[rev-vdW-DF2] amorphous SiO₂ with 4.1 OH/nm², band of the symmetric Si-O stretch of O bonded to C and Si (mixed with the symmetric Si-O stretch of O bonded to two Si; motion of the slab's own bonds; one mode per cell) at the reacting site after the step O-H* + Si(nPr)(OMe)3 → O-Si(OMe)3* + C3H8, computational cell 1.5 nm² in area (remark: such values missed their lab check in r2SCAN+rVV10; one small patch, and a learned potential made the glass; the product may have lower forms; less sure, as it couples to atoms that were held): harmonic wavenumber = 608 cm-1